{"formula": "Pt3In2", "sg": "P63/mmc", "case": "Pd atom occupying a Pt lattice site, site fraction 1/24", "xc": "GGA-PBEsol", "remark": "doubtful", "electronic density of states near the Fermi level (within about 0.4 eV) [states/eV per atom]": 0.217}
{"formula": "CuCr5Se8", "sg": "I-4m2", "case": "neutral vacant Se site (next to 3 Cr and 1 Cu), supercell of 28 atoms", "xc": "r²SCAN", "electronic density of states near the Fermi level (within about 0.4 eV) [states/eV per atom]": 0.273, "DOS spin polarization near EF [%]": 95.64, "total spin moment ms of the cell [Bohr magnetons]": 32, "maximum local spin moment [Bohr magnetons]": 3.482}
{"formula": "CoPtNi2Al4", "sg": "I4/mmm", "case": "neutral Co-on-Pt antisite defect, supercell of 32 atoms", "xc": "SCAN+rVV10", "electronic density of states near the Fermi level (within about 0.4 eV) [states/eV per atom]": 0.323, "DOS spin polarization near EF [%]": -1.50, "total spin moment ms of the cell [Bohr magnetons]": 7.505, "maximum local spin moment [Bohr magnetons]": 1.400}
{"formula": "Sc3SeS2", "sg": "Immm", "case": "neutral vacant Sc site (site 2 of 2), supercell of 30 atoms", "xc": "GGA-PBEsol", "electronic density of states near the Fermi level (within about 0.4 eV) [states/eV per atom]": 0.465}
{"formula": "Ta3B2", "sg": "P4/mbm", "xc": "BLYP", "electronic density of states near the Fermi level (within about 0.4 eV) [states/eV per atom]": 0.294}
{"formula": "Nb2Mo2O9N", "sg": "P1", "case": "close dopant pair", "xc": "MS-B86bl", "electronic density of states near the Fermi level (within about 0.4 eV) [states/eV per atom]": 0.195}
{"formula": "In2Al2N3P", "sg": "Pm", "case": "neutral Al vacancy (next to 3 N and 1 P), 32-atom cell", "xc": "vdW-DF", "electronic density of states near the Fermi level (within about 0.4 eV) [states/eV per atom]": 0.247}
{"formula": "MnVSe3", "sg": "Pm", "case": "neutral vacant Mn site, supercell of 30 atoms", "xc": "r2SCAN+rVV10", "remark": "doubtful: the cells may be in different spin or electronic states, so their differences needn't come from the stated change", "electronic density of states near the Fermi level (within about 0.4 eV) [states/eV per atom]": 0.471, "DOS spin polarization near EF [%]": 19.10, "total spin moment ms of the cell [Bohr magnetons]": 5.741}
{"formula": "Sn3Ge7Si2", "sg": "P3m1", "case": "neutral Ge-on-Sn antisite defect (next to 1 Si and 3 Sn), supercell of 36 atoms", "xc": "r²SCAN", "remark": "doubtful", "electronic density of states near the Fermi level (within about 0.4 eV) [states/eV per atom]": 0.111}
{"formula": "Ca3Ir4Sn4", "sg": "I-42m", "case": "Sb substituting for Sn, 1 in 12", "xc": "BEEF-vdW", "electronic density of states near the Fermi level (within about 0.4 eV) [states/eV per atom]": 0.451}
{"formula": "Sr2Zn5Ge3", "sg": "Cmm2", "case": "Al atom occupying a Zn lattice site (next to 1 Ge and 4 Zn), site fraction 1/15", "xc": "HSE", "electronic density of states near the Fermi level (within about 0.4 eV) [states/eV per atom]": 0.196}
{"formula": "FeB", "sg": "Cmcm", "case": "Sc atom occupying a Fe lattice site, site fraction 1/12", "xc": "GGA-PBEsol", "electronic density of states near the Fermi level (within about 0.4 eV) [states/eV per atom]": 0.710, "DOS spin polarization near EF [%]": -40.36, "total spin moment ms of the cell [Bohr magnetons]": 10.21, "maximum local spin moment [Bohr magnetons]": 1.181}